Calculated properties

When a Si atom (bonded to 4 O at 1.61 to 1.63 Å; 1.4 Å into the amorphous SiO2 from the interface) in a stack of model 2 of the SiO₂/Si(111) interface is calculated with HSE06 hybrid DFT (remark: one small model of the interface), the ground-state IAO charge of Si is 1.81 e.